crystal & measured & functional & theoretical band gap E$_g$ [eV] \\
\hline
cubic zinc monosulfide & band gap = 3.68 eV (zincblende, 300 K) & TASK & 3.9 \\